DFT results

a-InGaZnO (In:Ga:Zn = 2:1:1), In atom (bonded to 6 O; 3.99 Å from the defect) at an O vacancy holding one H (charge +1; as H on metal; the missing O was bonded to 3 In and 1 Zn; nearest metals In at 1.9 Å, In at 2.5 Å, Zn at 2.6 Å, In at 2.7 Å and In at 3.3 Å)
functional: HSE06 on r2SCAN geometries
remark: such values missed their lab check, which had only other elements; a learned potential made the glass; includes a lasting rearrangement of the glass
quadrupole coupling constant C_Q of ¹¹⁵In: -265 MHz

InGaZnO4 in the amorphous phase, In atom (bonded to 6 O at 2.09 to 2.27 Å), no defects, quench #4
functional: LAK on r2SCAN geometries
remark: such values missed their lab check, which had only other elements; a learned potential made the glass
quadrupole coupling constant C_Q of ¹¹⁵In: -122 MHz

In2O3 in the amorphous phase, In atom (bonded to 6 O at 2.10 to 2.30 Å), no defects, quench #3
functional: LAK on r2SCAN geometries
remark: such values missed their lab check, which had only other elements; a learned potential made the glass
quadrupole coupling constant C_Q of ¹¹⁵In: -210 MHz

amorphous In-Ga-Zn oxide (In:Ga:Zn = 10:1:1), In atom (bonded to 6 O at 2.05 to 2.36 Å), defect-free, quenched sample 4
functional: r2SCAN with semicore states
remark: such values missed their lab check, which had only other elements; a learned potential made the glass
quadrupole coupling constant C_Q of ¹¹⁵In: 194 MHz

a-InGaZnO (In:Ga:Zn = 5:1:3), In atom (with a share of the trapped electrons; neighbours O at 2.10, 2.21, 2.27, 2.30 and 2.36 Å; nearest metal In at 2.75 Å; 2.64 Å from the defect) at interstitial H (charge -1; as a hydroxyl; nearest metals Zn at 2.6 Å, In at 2.6 Å, Zn at 3.0 Å, In at 3.0 Å and In at 3.2 Å)
functional: r²SCAN
remark: such values missed their lab check, which had only other elements; a learned potential made the glass; it may ionize in a larger cell; metals trap two of the electrons, and in HSE06 such forms are almost never as stable as charge +1; includes a lasting rearrangement of the glass
quadrupole coupling constant C_Q of ¹¹⁵In: -254 MHz
EFG asymmetry parameter η: 0.63